| Crystal | Symmetry | Case | Theory | Density of states N(E) averaged over approximately E_F ± 0.2 eV [states/eV per atom] |
|---|---|---|---|---|
| orthorhombic Ta2WMoN4 (tantalum tungsten molybdenum nitride) | No. 25 | - | HSE06 hybrid DFT | 0.341 |
| AgCu2I4 | P-42m | +2.4% biaxial strain in the (001) plane, other dimensions held | PBEsol+D3(BJ) | 0.905 |
| BaMg2AgSi | I4mm | - | WC | 0.428 |
| tetragonal intermetallic Cu2Ag2Zn | No. 139 | - | LAK | 0.271 |
| rhombohedral Tl2Ga2AlSb5 (thallium gallium aluminum antimonide) | No. 160 | - | GGA-PBEsol | 0.073 |
| BaCuAl3 | I4mm | - | DFT-LDA | 0.453 |
| Mg2La3Sn | Cmmm | - | HISS | 0.772 |
| Zr6PtIn | Pm-3 | - | DFT-LDA | 1.109 |